Calculated properties

La6CP2S3 in C2/m was studied in r2SCAN+rVV10, where its number of electrons in occupied 5d states per La atom equals 1.9, its number of electrons in occupied 4f states per La atom equals 0.2, its normalized first moment of the occupied La 4f projected density of states about EF equals -2.34 eV, its number of electrons in occupied 2p states per C atom equals 3.2, its normalized first moment of the occupied C 2p projected density of states about EF equals -1.28 eV and its number of electrons in occupied 3p states per P atom equals 3.8.